DFT results

| crystal | symmetry | case | theory | remark | result |
|---|---|---|---|---|---|
| LiIrGa2 | Fm-3m | - | DFT-r2SCAN | - | G 44 GPa; modulus of elasticity in tension 118 GPa |
| LuZnGaO4 | R3m | - | DFT-r2SCAN | - | G 66 GPa; modulus of elasticity in tension 176 GPa |
| Ba2ZnO3 | C2/c | element: O, temperature: 1200, vacancies: 2 | PET-MAD, by classical dynamics | - | log₁₀ D*(O) (value or upper bound, 1200 K, 2% O vacancies, uMLIP MD) -7.62 cm²/s; log₁₀ O-ion conductivity (or upper bound) at 1200 K with 2% O vacancies from MD with a universal interatomic potential -2.19 S/cm; Arrhenius barrier E_act for O diffusion at a vacancy fraction of 2% on O sites, by MD with a universal ML force field 1.05 eV |
| BiHf2 | C2/m | - | r2SCAN+rVV10 | - | volumetric mass density 13.52 g cm⁻³; decomposition energy (negative if stable) -28 meV per atom; cohesive energy 5.55 eV per atom; total density of states (TDOS) at EF 0.39 per eV per atom |
| ZrRhAs | F-43m | (331) surface | DFT-r2SCAN | may be polar | surface energy σ 1.96 J/m² |
| OsNd6O12 | R-3 | - | DFT-r2SCAN | without LO-TO splitting | highest optical phonon frequency at Γ 710 cm⁻¹ |
| Zr4As3 | I-43d | - | r2SCAN+rVV10 | - | G 67 GPa; modulus of elasticity in tension 173 GPa |
| orthorhombic magnesium tin nitride | - | elements: metals | DFT-r2SCAN | - | lowest E_f (antisite pair) 1.30 eV |
| potassium plumbite | P-1 | (01-1) face | HSE06, as a correction to r2SCAN+rVV10 | - | HSE06 ionization potential of the most stable surface 3.93 eV; EA (HSE06) 1.19 eV |
| GaMg2CuS4 | I-42m | - | HSEsol | - | mean atomic volume 20.3 Å3/atom |
| GaCr3N | P-4m2 | (100) face | the study of adsorption in HSE06+D4 (starting from r2SCAN's structures) | - | H adsorption energy (HSE06+D4) 0.01 eV; N adsorption energy (HSE06+D4) -0.09 eV; E_ads(H) − E_ads(N) (HSE06+D4) 0.10 eV |
| CuMoTi2 | Fm-3m | (110) face, slab: large | BEEF-vdW, on RPBE's structures | - | adsorption energy ΔE_ads of CO calculated with the BEEF-vdW functional -1.95 eV |
| Y3Tl | P63/mmc | (10-11) surface | DFT-r2SCAN | - | E_vac − EF 3.04 eV |
| CuTaO3 | C2/m | - | DFT-r2SCAN | - | mean atomic volume 13.7 Å3/atom |
| Au2Pd3 | P21/m | - | DFT-r2SCAN | - | ΔHf -0.05 eV per atom |
| MnFeP2 | Pmc21 | - | DFT-r2SCAN | - | G 128 GPa; modulus of elasticity in tension 298 GPa |
| MnCu2Te2 | P-3m1 | - | DFT-r2SCAN | - | mean atomic volume 21.3 Å3/atom |
| CdAg4Mg8 | I4/mmm | - | DFT-r2SCAN | - | computed band-gap energy 0.00 eV |
| CuNd4Te3 | Cmmm | - | DFT-r2SCAN | 4f moments left out; the magnetic order is undecided | largest site-resolved magnetic moment 0.05 μB; saturation magnetic polarisation Js 0.03 T; Fermi-level spin polarization magnitude 22 % |
| SnZn8Cd7Te12Se4 | P1 | - | HSEsol | - | mean atomic volume 29.6 Å3/atom |
| CoHoSi | Pnma | (101) face, non-spin-polarized | DFT-r2SCAN | - | surface energy σ 1.24 J/m² |
| Hf6C5 | C2/m | (10-1) surface | DFT-r2SCAN | - | surface energy σ 2.01 J/m² |
| Mg6Ba2Ge3 | P-62m | - | DFT-r2SCAN | - | mean atomic volume 26.3 Å3/atom |
| Cu16ScIn7Al8Se16S16 | P1 | - | r2SCANh | - | magnetic moment 0.00 Bohr magnetons per atom |
| Ru2FeSi | Fm-3m | - | DFT-r2SCAN | - | magnetic moment 1.02 Bohr magnetons per atom |
| CdAlAsS | R3m | - | DFT-r2SCAN | - | G 30 GPa; modulus of elasticity in tension 78 GPa |
| Rh2PdSe4 | Fd-3m | - | DFT-r2SCAN | - | G 23 GPa; modulus of elasticity in tension 66 GPa |
| Ba7Sr8TaO32 | P1 | - | DFT-r2SCAN | - | volumetric mass density 5.13 g cm⁻³; decomposition energy (negative if stable) 108 meV per atom; cohesive energy 4.76 eV per atom |
| ZnMgGe | P4/nmm | - | DFT-PBEsol | - | bulk modulus K 66 GPa |
| GaAg6Mg3 | P4mm | - | DFT-r2SCAN | - | mean atomic volume 17.6 Å3/atom |
| ZnCd24Hg7Se32 | P-43m | - | r2SCAN+rVV10 | - | volumetric mass density 6.13 g cm⁻³; decomposition energy (negative if stable) 9 meV per atom; cohesive energy 2.56 eV per atom |
| L10 MnIr | P4/mmm | - | DFT-r2SCAN | - | volumetric mass density 15.14 g cm⁻³; decomposition energy (negative if stable) -132 meV per atom; cohesive energy 5.65 eV per atom; total density of states (TDOS) at EF 0.47 per eV per atom |